DFT results

We ran HSE06 on r2SCAN+rVV10 geometries on a freestanding (110)-oriented tetragonal Hf0.5Zr0.5O2 (P42/nmc) thin film with a thickness of 6 cation layers (clean film at a biaxial strain of -3%, Hf planes alternating with Zr planes, indexed to a 3.6 × 3.6 × 5.2 Å bulk cell) (remark: not checked against measurements; it may have no barrier to the lower form; only metastable; the k-mesh can miss a band edge) and found that its electron affinity (from the bulk band edge, mean of both faces) is 3.38 eV.
When a slab model of the monoclinic HfO2 (-111) surface (P21/c, free-standing, 6 cation layers) (clean surface, 2×1 supercell) is calculated with one-shot HSE06 on r2SCAN+rVV10 orbitals and geometries (remark: not checked against measurements; the k-mesh can miss a band edge), the electron affinity (from the bulk band edge, mean of both faces) is 2.27 eV.
We ran HSE06 on r2SCAN+rVV10 geometries on a Pca2_1 ZrO2 (010) slab in vacuum (8 cation layers) (c as the polar axis, unpassivated) (remark: not checked against measurements; the k-mesh can miss a band edge) and found that its electron affinity (from the bulk band edge, mean of both faces) is 2.84 eV.